Ba2ZrMoO6 (P4/mmm), bands: r2scan, kelvin: 600 | r2SCAN+DMFT on the frontier bands at 600 K, paramagnetic | persistent on-site moment m_loc with the frontier bands treated in DMFT 1.9 μ_B